With PET-MAD-S 1.6 (machine-learned potential), we obtain for Ag$_8$In in I4/mmm, no. 139 a cell volume per atom of 17.9 A^3/atom. With PET-OMAD-S (machine-learned potential), we obtain for Ti$_3$Mo$_5$ in Imm2, no. 44 a cell volume per atom of 15.3 A^3/atom. Calculations on RbTe in P-62m (at 0.5 GPa) with PET-OMat-S (machine-learned potential) yield a cell volume per atom of 47.4 A^3/atom. With PBEsol, we obtain for MgCdSe2 in Amm2 (+1% biaxial strain in the (100) plane) a cell volume per atom of 28.5 A^3/atom. Calculations on Ti$_2$CrN$_3$ in I4/mmm, no. 139 (-0.75% equibiaxial strain in (001)) with LAK yield a cell volume per atom of 9.5 A^3/atom. Calculations on Ag$_2$Se$_3$ in Immm, no. 71 with AM05 yield a cell volume per atom of 22.2 A^3/atom. With HSE06, we obtain for Hf$_3$NiN in Cmcm, no. 63 a cell volume per atom of 15.6 A^3/atom. With MACE-MPA-0+D3(BJ) (machine-learned potential), we obtain for HfZr3S6Se2 in R-3m a cell volume per atom of 23.2 A^3/atom.